DFT results

We ran RPBE on r²SCAN geometries on W at an Ni site in a-Ni60Nb40 (average over sites) (remark: the same calculation in r2SCAN missed its lab check; a learned potential made the glass; only 1 site gave a value; sites were chosen for an easy hop of the host's atom) and found that its activation energy of the vacancy hop relative to Ni's own (barrier difference less binding) is -0.01 eV.
When Al on Ni's site in amorphous Ni60Nb40 (mean over sites) is calculated with PBEsol on r²SCAN geometries (remark: the same calculation in r2SCAN missed its lab check; a learned potential made the glass; only 1 site gave a value; sites were chosen for an easy hop of the host's atom), the activation energy of the vacancy hop relative to Ni's own (barrier difference less binding) is -0.26 eV.